DFT results

According to DFT-r2SCAN, IrSnLi4O6 in C2 has a V_zz(Ir) of -31.3 ×10²¹ V/m², an Ir quadrupolar asymmetry parameter η_Q of 0.07, an absolute value of eQV_zz/h at the iridium nucleus of 617 MHz and a frequency of the uppermost Ir NQR line of 309 MHz.
At the DFT-r2SCAN level, Sc5Mg2Pt2In in P4/mbm shows a V_zz(Pt) of 24.0 ×10²¹ V/m² and a Pt quadrupolar asymmetry parameter η_Q of 0.09.
According to DFT-r2SCAN, PtCa2Ge3 in Cm has a V_zz(Pt) of -6.93 ×10²¹ V/m² and a Pt quadrupolar asymmetry parameter η_Q of 0.87.
At the DFT-r2SCAN level, In4Au2Pd3 in C2/m shows a V_zz(Au) of 15.9 ×10²¹ V/m², an Au quadrupolar asymmetry parameter η_Q of 0.83, an absolute value of eQV_zz/h at the gold nucleus of 210 MHz and a frequency of the uppermost Au NQR line of 116 MHz.
According to DFT-r2SCAN, Ca5Ir in Pnma has a V_zz(Ir) of 5.85 ×10²¹ V/m², an Ir quadrupolar asymmetry parameter η_Q of 0.17, an absolute value of eQV_zz/h at the iridium nucleus of 115 MHz and a frequency of the uppermost Ir NQR line of 57.9 MHz.
At the DFT-r2SCAN level, GaIrRhLa2 in P4/nmm shows a V_zz(Ir) of 17.2 ×10²¹ V/m², an Ir quadrupolar asymmetry parameter η_Q of 0.00, an absolute value of eQV_zz/h at the iridium nucleus of 340 MHz and a frequency of the uppermost Ir NQR line of 170 MHz.
At the DFT-r2SCAN level, In2ZnPt2NiZr3 in Amm2 shows a V_zz(Pt) of 34.2 ×10²¹ V/m² and a Pt quadrupolar asymmetry parameter η_Q of 0.32.
At the DFT-r2SCAN level, Ca8Pd3Pt2 in Cmmm shows a V_zz(Pt) of -2.96 ×10²¹ V/m² and a Pt quadrupolar asymmetry parameter η_Q of 0.07.
According to DFT-r2SCAN, OsCaBa2N4 in Pmmn has a V_zz(Os) of -25.5 ×10²¹ V/m², an Os quadrupolar asymmetry parameter η_Q of 0.17, an absolute value of eQV_zz/h at the osmium nucleus of 531 MHz and a frequency of the uppermost Os NQR line of 267 MHz.
According to r2SCAN+rVV10, AuLaSb in P3m1 has a V_zz(Au) of 9.04 ×10²¹ V/m² and an Au quadrupolar asymmetry parameter η_Q of 0.00.
According to r2SCAN+rVV10, Ag2HgGeTe2Se2 in Fmm2 has a V_zz(Ge) of -0.32 ×10²¹ V/m², a Ge quadrupolar asymmetry parameter η_Q of 0.66, an absolute value of eQV_zz/h at the germanium nucleus of 1.49 MHz and a frequency of the uppermost Ge NQR line of 0.240 MHz.
At the DFT-r2SCAN level, PdAuSe2 in R-3m shows a V_zz(Au) of -36.0 ×10²¹ V/m², an Au quadrupolar asymmetry parameter η_Q of 0.00, an absolute value of eQV_zz/h at the gold nucleus of 476 MHz and a frequency of the uppermost Au NQR line of 238 MHz.